Calculated properties

rev-vdW-DF2 run on hydroxyl-terminated monoclinic HfO2(-111) (2.3 terminal + 2.3 bridging OH per nm²), ordered monolayer of the silanetriol C18H40O3Si (O-H* + R-Si(OH)3 → O-Si(OH)2R* + H2O, R = octadecyl), 2.29 molecules/nm², 1 per cell (remark: this kind of calculation missed its lab check; the silanes aren't cross-linked; protons moved, so the layer isn't quite the equation's product; includes a rearrangement of the surface) finished: monolayer thickness (from the uncoated surface's top atom to the molecules', not counting H) = 10.4 Å
r²SCAN on HSE06 geometries run on corundum (Al2O3), Y dopant on an Al site paired with a Mg dopant on an Al site, charge +1, spin 1, about C1 symmetry, nucleus: O with 3 Al at 1.88 to 2.13 Å, with the most spin finished: quadrupole coupling eQVzz/h of ¹⁷O = -10.2 MHz, net spin on the atom (in its Voronoi cell) = 0.637 electrons
r²SCAN+rVV10 run on amorphous SiO2 surface with 4.1 OH groups per square nanometer, reaction O-H* + O-Nb(NtBu)(NEt2)2* → (O)2Nb(NtBu)(NEt2)* + HNEt2 (later ligand exchange; following O-H* + Nb(NtBu)(NEt2)3 → O-Nb(NtBu)(NEt2)2* + HNEt2; the grafted Nb is bonded to one O of the surface), A_cell = 1.45 nm² (remark: one patch of a glass that a learned potential made; charges from the smooth valence density) finished: Bader charge of the reacting O atom at the transition state = -1.53 e, Bader charge of the reacting H atom at the transition state = 0.58 e, Bader charge of the reacting Nb atom at the transition state = 2.35 e, Bader charge of the reacting N atom at the transition state = -1.27 e
r2SCAN run on a-InGaZnO (In:Ga:Zn = 2:1:2), Ga atom (bonded to 4 O; to 5 O without the defect; 2.06 Å from the defect) at an O vacancy (charge +2; the missing O was bonded to 2 In, 1 Ga and 1 Zn; nearest metals Ga at 2.1 Å, Zn at 2.4 Å, In at 2.4 Å, In at 2.7 Å and Ga at 3.0 Å) (remark: such values missed their lab check; a learned potential made the glass; includes a lasting rearrangement of the glass) finished: quadrupole coupling C_Q of ⁷¹Ga = -21.1 MHz, field-gradient asymmetry η = 0.37
TASK run on C on Si's site with added H near the interface of pseudomorphic Si0.75Ge0.25 on Si(001), located in Si, interface 1 at a distance of 3.4 Å (remark: one site in one model; one charge is only metastable; the same calculation in HSE06 missed its lab check) finished: transition level above valence band of Si0.75Ge0.25 (+1/0) = -0.24 eV
r²SCAN on HSE06 geometries run on diamond-cubic Ge, substitutional Hg dopant, at the measured lattice, charge 0, spin 1, about C3v symmetry, nucleus: Hg with 4 Ge at 2.50 to 2.57 Å, part of the defect and with the most spin (remark: the ground state is unsure; probably depends on the cell's size; sensitive to the k-mesh; rough, as it's sensitive to the k-mesh; the isotropic part lacks core polarization) finished: isotropic ¹⁹⁹Hg hyperfine coupling a = -343 MHz, axial ¹⁹⁹Hg hyperfine coupling b (A∥ = a + 2b) = -51.8 MHz
r²SCAN+rVV10 on rescaled rev-vdW-DF2 geometries run on inward diffusion of F at hexagonal MoSi2(10-11) terminated by Si, adsorbed fluorine at 9.8 atoms per nm² (7 per cell), only the most loosely bound atom below the surface, moving from its most favorable site at most 2.15 Å deep to the most favorable one between 2.15 and 4.3 Å deep (remark: not checked against measurements; a whole plane shifted sideways, so it may depend on the slab's size) finished: overall barrier (without zero-point energy) = 1.15 eV
HSE06 run on defect complex V_O + 2 H near the heterointerface of an amorphous La2O3 film on amorphous HfO2, depth in a-HfO2 = 0.5 Å, relative to interface 1 (remark: one site in one model; the passivant doesn't stay bonded at the defect; includes a wider rearrangement of the stack; its depth differs with its charge; this method missed its lab check) finished: transition level above valence band of amorphous La2O3 (+4/+2) = 2.31 eV